- rutile titanium dioxide (#136), technetium-on-titanium substitution (TcTi), charge -1, spin 1, about D2h symmetry, nucleus: Ti with 6 O at 1.93 to 1.99 Å, 3.58 Å from the atom with the most spin, mean of 4 alike: r2SCAN on HSE06 geometries (remark: not checked against measurements) e²qQ/h of ⁴⁷Ti -19.7 MHz
- ruthenium (#225), tensile loading in the [110] direction, uniaxial stress state: DFT-r2SCAN (remark: past the first instability in r2SCAN) minimum acoustic wave modulus ρv_min² (5% strain in tension) 112.9 GPa, minimum acoustic wave modulus ρv_min² (7.5% strain in tension) 108.8 GPa, minimum acoustic wave modulus ρv_min² (12.5% strain in tension) 48.0 GPa
- non-polar orthorhombic (Pbcn) HfO2 with Ca on 3.12% of the cation sites and Mo on 3.12% of the cation sites, stress-free, one quasi-random Hf30CaMoO64 cell: DFT-PBEsol (remark: not checked against measurements) shortest cell edge in the pseudocubic setting 4.908 Å, pseudocubic lattice parameter b$_{pc}$, with a$_{pc}$ ≤ b$_{pc}$ ≤ c$_{pc}$ 5.204 Å, max(a$_{pc}$, b$_{pc}$, c$_{pc}$) 5.722 Å
- water attack on cluster-modeled SiGe (Ge(SiH$_{3}$)(OH)F-SiH$_{3}$) with Ge-Si bond rupture in aqueous solution, model with 3 extra explicit waters, reacting associatively in pure water: ωB97M-V/SMD//B3LYP-D4 (remark: this method missed its lab check; in ωB97M-V/SMD it lies below a neighboring minimum, so is no barrier from that side) ΔG‡(TS1) relative to separated reactants (Ge–O formation + 2 H transfers, 25 °C) 61.6 kJ/mol, ΔG‡ of TS3 (step with 2 H transfers) with respect to the separated reactants at 25 °C 151.4 kJ/mol
- Si–Si bond scission in Si(SiH$_{3}$)$_{3}$-SiH$_{3}$ (Si cluster model) by aqueous F⁻ in the presence of NH$_{4}$⁺, 3 extra explicit H2O, [preassociated etchant] = 1 M, direct route, no adduct: ωB97M-V/SMD//B3LYP-D4 (remark: this method missed its lab check; no saddle was found, so a constrained structure stands in for it) electronic energy of the first transition state relative to the separated reactants (Si-F forms and Si-Si breaks) 79.5 kJ/mol
- cobalt (#225), tensile loading in the [100] direction, uniaxial stress state: DFT-r2SCAN (remark: the same calculation in PBEsol missed its lab check; in PBEsol an instability sets in before the peak) ideal strength in tension (first peak of the true stress vs. strain curve) 38.4 GPa
- amorphous InGaZnO$_{4}$ (a-InGaZnO$_{4}$), O atom (bonded to 1 Ga and 3 Zn; to 1 Ga and 2 Zn without the defect; 2.62 Å from the defect) at an O vacancy with one H 4.1 Å away (charge -1; as H on metal; the missing O was bonded to 2 Ga and 1 Zn; the metals nearest to the vacant site are In at 2.0 Å, In at 2.1 Å, In at 2.4 Å, Ga at 2.8 Å and Ga at 3.5 Å): DFT-r2SCAN (remark: such values missed their lab check; a learned potential made the glass; it may ionize in a larger cell; metals trap two of the electrons, and in HSE06 such forms are almost never as stable as charge +1; the sign means little, as η is near 1) electric quadrupole coupling constant C_Q of the O-17 nucleus -2.48 MHz, EFG asymmetry parameter η 0.93
- dititanium nitride (#136), one S atom captured by the N monovacancy, S coordinated by 6 Ti: DFT-r2SCAN net Bader charge of sulfur -2.01 e, S Bader volume 19.2 Å^3